First-principles data

| Compound | Space group | System | Method | Remark | Result |
|---|---|---|---|---|---|
| KAgO | I4/mmm | +1.5% shear strain between [110] and [001] | PBEsol | - | energy difference ΔE with respect to the unstrained lattice 0.134 meV/atom; shear stress 0.132 GPa |
| Al₂AsSb | R3m | (101̄0) in-plane biaxial strain of +2.4% | LAK | - | energy difference ΔE with respect to the unstrained lattice 12.34 meV/atom; ⟨σ_∥⟩ (tension positive) 2.959 GPa |
| Al₃GaP₄ | P4̄3m | (111) in-plane biaxial strain of -1.6% | GFN1-xTB (tight binding) | - | energy difference ΔE with respect to the unstrained lattice 5.360 meV/atom; ⟨σ_∥⟩ (tension positive) -2.599 GPa |
| Co₄GeSi₃ | R3 | uniaxially strained by +2% along [112̄0] | PBEsol | - | energy difference ΔE with respect to the unstrained lattice 3.992 meV/atom; axial stress under uniaxial loading (tensile positive) 5.822 GPa |
| cubic dititanium carbide | - | (001) in-plane biaxial strain of +1.5% | GFN1-xTB (tight binding) | - | energy difference ΔE with respect to the unstrained lattice 5.382 meV/atom; ⟨σ_∥⟩ (tension positive) 4.040 GPa |
| La2FeScO6 | R-3 | +3% uniaxial strain along [0001], other dimensions held | PET-OMat-S (machine-learned potential) | - | energy difference ΔE with respect to the unstrained lattice 6.239 meV/atom; axial stress under uniaxial loading (tensile positive) 3.951 GPa |
| MgCdSe₂ | R3m | (101̄0) in-plane biaxial strain of -1% | RPBE | - | energy difference ΔE with respect to the unstrained lattice 1.209 meV/atom; ⟨σ_∥⟩ (tension positive) -0.658 GPa |
| β-sodium disulfide | P6₃/mmc | (0001) in-plane biaxial strain of +0.5% | PBE | - | energy difference ΔE with respect to the unstrained lattice 0.245 meV/atom; ⟨σ_∥⟩ (tension positive) 0.340 GPa |
| RbZn₄As₃ | P4/mmm | uniaxially strained by -1.6% along [110] | PBEsol | - | energy difference ΔE with respect to the unstrained lattice 0.761 meV/atom; axial stress under uniaxial loading (tensile positive) -0.660 GPa |
| InGa₂P₃ | Cmc2₁ | uniaxially strained by +2% along [100] | PET-OMAD-S (machine-learned potential) | - | energy difference ΔE with respect to the unstrained lattice 2.691 meV/atom; axial stress under uniaxial loading (tensile positive) 1.962 GPa |
| MoSTe | R3m | (0001) in-plane biaxial strain of -1.5% | PBE+rVV10L | - | energy difference ΔE with respect to the unstrained lattice 6.229 meV/atom; ⟨σ_∥⟩ (tension positive) -3.122 GPa |
| HgO | P3221 | +0.75% uniaxial strain along [1-100] | PBEsol+D3(BJ)-ATM | - | energy difference ΔE with respect to the unstrained lattice 0.112 meV/atom; axial stress under uniaxial loading (tensile positive) 0.299 GPa |
| WMo₂S₄TeSe | - | two-dimensional crystal, biaxial in-plane strain ε = -3% | PBEsol | - | energy difference ΔE with respect to the unstrained lattice 28.62 meV/atom; mean in-plane stress (σ_xx + σ_yy)/2 (negative in compression) -5.330 N/m |
| Fe (iron) | Im3̄m | under biaxial strain of +1.6% in the (001) plane, other dimensions fixed | EAM (force field) | - | energy difference ΔE with respect to the unstrained lattice 7.224 meV/atom; ⟨σ_∥⟩ (tension positive) 6.118 GPa |
| L21 CrCo₂Al | - | (111) in-plane biaxial strain of +1.5% | MACE-MPA-0 (machine-learned potential) | - | energy difference ΔE with respect to the unstrained lattice 5.924 meV/atom; ⟨σ_∥⟩ (tension positive) 5.315 GPa |
| WS₂ (tungsten disulfide) | - | two-dimensional crystal, biaxial in-plane strain ε = +1.5% | SCAN | - | energy difference ΔE with respect to the unstrained lattice 7.192 meV/atom; mean in-plane stress (σ_xx + σ_yy)/2 (negative in compression) 2.685 N/m |
| Hf₃ZrO₈ | P4̄2m | (001) in-plane biaxial strain of +1.6% | PBE | - | energy difference ΔE with respect to the unstrained lattice 9.518 meV/atom; ⟨σ_∥⟩ (tension positive) 8.426 GPa |
| beta-tin nitride | - | uniaxially strained by -1.5% along [0001] | PBE | - | energy difference ΔE with respect to the unstrained lattice 2.642 meV/atom; axial stress under uniaxial loading (tensile positive) -3.211 GPa |
| InGa5As6 | P3m1 | -3% uniaxial strain along [0001], other dimensions held | PBE+D3(BJ) | - | energy difference ΔE with respect to the unstrained lattice 9.638 meV/atom; axial stress under uniaxial loading (tensile positive) -4.453 GPa |
| MnFeGa4O8 | F-43m | -1.2% uniaxial strain along [110] | PET-OMat-S (machine-learned potential) | not the ground state | energy difference ΔE with respect to the unstrained lattice 0.857 meV/atom; axial stress under uniaxial loading (tensile positive) -1.947 GPa |
| In3GaTe2Se2 | P3m1 | +1% biaxial strain in the (0001) plane | PBE+D3(BJ) | - | energy difference ΔE with respect to the unstrained lattice 1.268 meV/atom; ⟨σ_∥⟩ (tension positive) 0.673 GPa |
| FeAl (iron monoaluminide) | Pm3̄m | under biaxial strain of +2% in the (110) plane, other dimensions fixed | MEAM (force field) | - | energy difference ΔE with respect to the unstrained lattice 8.490 meV/atom; ⟨σ_∥⟩ (tension positive) 5.186 GPa |
| ZrSn₂GeSi₂N₈ | Pm | uniaxially strained by -3% along [001] | LDA | - | energy difference ΔE with respect to the unstrained lattice 1.907 meV/atom; axial stress under uniaxial loading (tensile positive) -1.355 GPa |
| GeSi3C6 | Cm | +1.2% biaxial strain in the (010) plane | CHGNet 0.3.0 (machine-learned potential) | doubtful: it relaxed to a cell whose proportions differ from the given one's by over 8% | energy difference ΔE with respect to the unstrained lattice 4.215 meV/atom; ⟨σ_∥⟩ (tension positive) 5.771 GPa |
| Ga₆P₃As₂Sb | Cm | under biaxial strain of +2% in the (010) plane, other dimensions fixed | MACE-MPA-0+D3(BJ) (machine-learned potential) | - | energy difference ΔE with respect to the unstrained lattice 9.347 meV/atom; ⟨σ_∥⟩ (tension positive) 3.195 GPa |
| Hg₂SSe | Cm | (001) in-plane biaxial strain of +2.4% | PBEsol | - | energy difference ΔE with respect to the unstrained lattice 5.369 meV/atom; ⟨σ_∥⟩ (tension positive) 1.392 GPa |
| CsSnClIBr | P4/mmm | [100] axis strained by +2.4%, remaining dimensions unchanged | r²SCAN | doubtful | energy difference ΔE with respect to the unstrained lattice 2.929 meV/atom |
| B4 zinc oxide | - | under biaxial strain of +1.5% in the (0001) plane, other dimensions fixed | PBE+D3(BJ) | - | energy difference ΔE with respect to the unstrained lattice 4.564 meV/atom; ⟨σ_∥⟩ (tension positive) 4.339 GPa |
| Hf₃Zr₂C₄N | Cm | (100) in-plane biaxial strain of -3% | PET-OMat-S (machine-learned potential) | - | energy difference ΔE with respect to the unstrained lattice 37.72 meV/atom; ⟨σ_∥⟩ (tension positive) -16.89 GPa |
| Mg₂CdZnO₄ | P4/mmm | (100) in-plane biaxial strain of -1.5% | MACE-MPA-0 (machine-learned potential) | - | energy difference ΔE with respect to the unstrained lattice 3.646 meV/atom; ⟨σ_∥⟩ (tension positive) -3.661 GPa |
| SnGeO₄ | P2₁/c | (001) in-plane biaxial strain of +1.6% | PET-MAD-S 1.6 (machine-learned potential) | - | energy difference ΔE with respect to the unstrained lattice 7.132 meV/atom; ⟨σ_∥⟩ (tension positive) 7.064 GPa |
| Janus SnSSe | - | (0001) in-plane biaxial strain of -0.75% | PBE+D3(BJ) | - | energy difference ΔE with respect to the unstrained lattice 1.142 meV/atom; ⟨σ_∥⟩ (tension positive) -1.000 GPa |